Calculated properties

DFT (r2SCAN) gives interstitial H near the interface of Al2O3 on cation-terminated In0.5Ga0.5As(001) (5.1 Å into the amorphous Al2O3 from interface 1, the upper cation-terminated (001) face of In0.5Ga0.5As against Al2O3, bonded to 1 O at charge +1, bonded to 2 Al at charge -1) (remark: one site in one model; one charge is only metastable; includes a wider rearrangement of the stack; the same calculation in HSE06 missed its lab check) a transition level above valence band of In0.5Ga0.5As (+1/-1) of 1.90 eV.